DFT results

crystal	symmetry	method	result
Cr1 F3	C2/m	r2SCAN + SOC	local orbital moment on Cr with [0.32 0 1] as the spin quantisation axis -0.026 μB
Sc2Fe2Ga	Immm	r2SCAN + SOC	iron orbital moment m_orb for S ∥ c 0.049 μB; Fe orbital moment for magnetization along the a axis 0.048 μB
vacancy-ordered double perovskite Cs2TcCl6	Fm-3m	r2SCAN + SOC	technetium orbital moment m_orb for S ∥ c -0.019 μB; Tc orbital moment for magnetization along the a axis -0.019 μB
Fe4CoRh	C2/m	r2SCAN + SOC	local orbital moment on Co with [0.28 0 1] as the spin quantisation axis 0.071 μB; local orbital moment on Rh with [0.28 0 1] as the spin quantisation axis 0.060 μB; local orbital moment on Co with [1 0 −0.27] as the spin quantisation axis 0.070 μB; local orbital moment on Rh with [1 0 −0.27] as the spin quantisation axis 0.056 μB
Ga2 Mg1 Mn1	P4/mmm	r2SCAN + SOC	manganese orbital moment m_orb for S ∥ c 0.019 μB; Mn orbital moment for magnetization along the a axis 0.015 μB
Fe1 Ga3 Ni12	P4/mmm	r2SCAN + SOC	iron orbital moment m_orb for S ∥ c 0.050 μB; Fe orbital moment for magnetization along the a axis 0.048 μB
Co6 Ge2 Si1	Amm2	r2SCAN + SOC	Si orbital moment for magnetization along the a axis -0.003 μB; orbital moment μL of Si for b-axis magnetisation -0.001 μB
Co1 Ru2 Ta1	P4/mmm	r2SCAN + SOC	ruthenium orbital moment m_orb for S ∥ c 0.004 μB; Ru orbital moment for magnetization along the a axis 0.017 μB